Computed values

formula  system  method  remark  ⁷¹Ga quadrupole coupling constant (C_Q) [MHz]
amorphous InGaZnO4 of low density (5.24 g/cm³)  Ga atom (bonded to 4 O at 1.81 to 1.86 Å) (the higher in coupling of 2 such), defect-free, quenched sample 8  HSE06 on r²SCAN geometries  such values missed their lab check; a learned potential made the glass  18.9